At the optB88-vdW level, ordered W0.5Mo0.5PI in Pmc21 (-4.5% biaxial strain parallel to (010)) shows a density of states within about 0.4 eV of the Fermi level of 0.578 states/eV per atom.